{"formula": "TaIrCo₂", "sg": "No. 123", "case": "sheared by +3.38% between the [110] and [001] axes", "xc": "GGA-PBE", "density of states within about 0.2 eV of the Fermi energy [states/eV per atom]": 0.828, "average band velocity magnitude at E_F [10⁵ m/s]": 2.978, "strain energy per atom [meV per atom]": 8.906, "τ_shear [GPa]": 6.418}
{"formula": "TaNb", "sg": "No. 65", "xc": "r²SCAN", "density of states within about 0.2 eV of the Fermi energy [states/eV per atom]": 1.341, "average band velocity magnitude at E_F [10⁵ m/s]": 5.548}
{"formula": "gray antimony (Sb)", "case": "under biaxial strain of -0.5% in the (0001) plane", "xc": "revPBE+D3(BJ)", "remark": "doubtful", "density of states within about 0.2 eV of the Fermi energy [states/eV per atom]": 0.115}
{"formula": "HfNbO₄", "sg": "No. 115", "xc": "GGA-PBE", "density of states within about 0.2 eV of the Fermi energy [states/eV per atom]": 0.665}
{"formula": "TiTaVSi6", "sg": "P2", "case": "-3% biaxial strain in the (001) plane", "xc": "GGA-PBE", "density of states within about 0.2 eV of the Fermi energy [states/eV per atom]": 0.275, "strain energy per atom [meV per atom]": 35.81, "average in-plane stress (tensile positive) [GPa]": -14.49}
{"formula": "NbWS₂Se₂", "sg": "No. 156", "case": "under biaxial strain of -2.4% in the (0001) plane", "xc": "GGA-PBE", "density of states within about 0.2 eV of the Fermi energy [states/eV per atom]": 0.455}
{"formula": "VNbN₂", "sg": "No. 156", "case": "at a pressure of 1.5 GPa", "xc": "WC", "density of states within about 0.2 eV of the Fermi energy [states/eV per atom]": 0.549, "average band velocity magnitude at E_F [10⁵ m/s]": 2.660}
{"formula": "CsCl-type CuZr", "xc": "DFT-LDA", "density of states within about 0.2 eV of the Fermi energy [states/eV per atom]": 1.310, "average band velocity magnitude at E_F [10⁵ m/s]": 3.136}
{"formula": "PdZnAl₆", "sg": "No. 47", "xc": "GGA-PBE", "density of states within about 0.2 eV of the Fermi energy [states/eV per atom]": 0.343}
{"formula": "HfTaVC2", "sg": "R3m", "xc": "SCAN", "density of states within about 0.2 eV of the Fermi energy [states/eV per atom]": 0.367}
{"formula": "TiMoH", "sg": "No. 38", "case": "under biaxial strain of -2.4% in the (001) plane", "xc": "revPBE", "density of states within about 0.2 eV of the Fermi energy [states/eV per atom]": 0.650, "average band velocity magnitude at E_F [10⁵ m/s]": 4.301}
{"formula": "BaNi₂GeSn", "sg": "No. 107", "xc": "GGA-PBE", "density of states within about 0.2 eV of the Fermi energy [states/eV per atom]": 0.671}